Formula	Symmetry	Theory	Result
AlCs6K3Sb4	P63/mmc	r2SCAN+rVV10	isochoric specific heat at 298 K 0.240 J/(g K)
rhodonite (CaMn4O15Si5)	-	r2SCAN+U	nearest neighbours (Si–O) 1.59 Å; nearest neighbours (Mn–O) 1.98 Å; nearest neighbours (Ca–O) 2.31 Å